When La7B (space group Amm2) is calculated with the learned potential PET-MAD, at its own relaxed structure and not DFT's, the V_0 (MLIP-relaxed structure) is 32.66 Å^3/atom, the MLIP formation energy (MLIP-relaxed structures) is -0.085 eV/atom and the formation energy with respect to competing phases, with relaxations and energies from the same ML interatomic potential is 14 meV/atom.
We ran the learned potential PET-MAD, at its own relaxed structure and not DFT's on ScInO3 (space group P63/mmc) and found that its V_0 (MLIP-relaxed structure) is 12.78 Å^3/atom, its MLIP formation energy (MLIP-relaxed structures) is -2.782 eV/atom and its formation energy with respect to competing phases, with relaxations and energies from the same ML interatomic potential is 84 meV/atom.
We ran the learned potential PET-MAD, at its own relaxed structure and not DFT's on ZrGaBiO5 (space group Pnma) and found that its V_0 (MLIP-relaxed structure) is 13.00 Å^3/atom, its MLIP formation energy (MLIP-relaxed structures) is -2.378 eV/atom and its formation energy with respect to competing phases, with relaxations and energies from the same ML interatomic potential is 94 meV/atom.
We ran the learned potential PET-MAD, at its own relaxed structure and not DFT's on InRuCa2 (space group Pnma) and found that its V_0 (MLIP-relaxed structure) is 25.71 Å^3/atom, its MLIP formation energy (MLIP-relaxed structures) is -0.123 eV/atom and its formation energy with respect to competing phases, with relaxations and energies from the same ML interatomic potential is 235 meV/atom.